Simulation summary

Within r2SCAN, Cr4 Li1 Ni1 S8 [F-43m, #216] is found to have a magnetization M of 0.64 μ_B/atom. Ca1 Ni1 Si5 [P4mm, #99] was studied in r2SCAN, where its magnetization M equals 0.00 μ_B/atom.